{"compound": "HfCoSi3", "space_group": "Cmmm", "system": "(100) surface, 3.8 Å film", "method": "GGA-PBEsol", "surface energy [J/m2]": 1.97}
{"compound": "CaMg5Cu2 (100) surface", "space_group": "Immm, orthorhombic", "system": "10.2 Å thick layer", "method": "GGA-PBEsol", "surface energy [J/m2]": 0.86}
{"compound": "half-Heusler ScPtSn (110) surface", "system": "9.0 Å thick layer", "method": "PET-OMat-S (machine-learned potential)", "surface energy [J/m2]": 1.10}
{"compound": "CaLaSe2", "space_group": "I41/amd", "system": "(001) surface, 14.8 Å film", "method": "HSE", "remark": "doubtful: it includes the strain energy of another functional's geometry", "surface energy [J/m2]": 0.45}
{"compound": "Zr2Co2Al (100) surface", "space_group": "P4/mbm, tetragonal", "system": "10.3 Å thick layer", "method": "r²SCAN", "surface energy [J/m2]": 2.14}
{"compound": "Mg6In2N", "space_group": "Fm-3m", "system": "(111) surface, 15.3 Å film", "method": "PET-MAD-S 1.6 (machine-learned potential)", "surface energy [J/m2]": 0.64}
{"compound": "V3Al", "space_group": "Cmmm", "system": "(010) surface, 8.5 Å film", "method": "GGA-PBEsol", "surface energy [J/m2]": 2.10}
{"compound": "Pu2TaRh9 (0001) surface", "space_group": "P-3m1, trigonal", "system": "13.6 Å thick layer", "method": "PET-OMat-S (machine-learned potential)", "surface energy [J/m2]": 1.58}
{"compound": "ordered MgSe0.5Te0.5 (11-20) surface", "space_group": "R3m, rhombohedral", "system": "19.7 Å thick layer", "method": "HSE", "surface energy [J/m2]": 0.35}
{"compound": "Ba2PN3 (110) surface", "space_group": "Cmcm, orthorhombic", "system": "10.9 Å thick layer", "method": "GGA-PBEsol", "surface energy [J/m2]": 0.76}
{"compound": "Cs2SnCl3Br (100) surface", "space_group": "I4mm, tetragonal", "system": "11.0 Å thick layer", "method": "r2SCAN+SOC", "remark": "doubtful: it includes the strain energy of another functional's geometry", "surface energy [J/m2]": 0.10}
{"compound": "platinum monoboride (PtB)", "space_group": "I4/mmm, tetragonal", "system": "(100) facet, 3.8 Å thick layer", "method": "r²SCAN", "surface energy [J/m2]": 1.98}